{"formula": "monoclinic Na2LiRh3O6", "sg": "C2/m, No. 12", "xc": "HSE06", "remark": "doubtful: it includes the strain energy of another functional's geometry", "energy of mixing from NaRhO2 and LiRhO2 in the R-3m structure [meV/atom]": 14.93}